| crystal | system | method | remark | ¹⁷O QCC (C_Q) [MHz] |
|---|---|---|---|---|
| amorphous In-Zn oxide (In:Zn = 1:3) | O atom (bonded to 2 In and 2 Zn at 1.93 to 2.31 Å), defect-free, quenched sample 4 | HSE06 on r2SCAN geometries | such values missed their lab check; a learned potential made the glass | 2.18 |
| low-density non-crystalline InGaZnO4 (mass density 5.24 g/cm³) | O atom (bonded to 2 In and 1 Ga at 1.82 to 2.19 Å), non-defective cell, melt-quench realization 6 | HSE06 on r2SCAN geometries | such values missed their lab check; a learned potential made the glass | 3.71 |